Simulation summary

With r2SCAN meta-GGA, we obtain for thallium tungstate (Tl2WO4) [#2] a calculated electronic band gap of 2.7 eV.
With DD-r2SCANH with spin-orbit coupling, we obtain for scheelite-type zirconium germanate a calculated electronic band gap of 6.6 eV.
With r2SCANh, we obtain for Hf2N2Po [#137] a calculated electronic band gap of 1.4 eV.
Calculations on CdRh2Se4 [#227] with HSE06 hybrid DFT yield a calculated electronic band gap of 1.3 eV.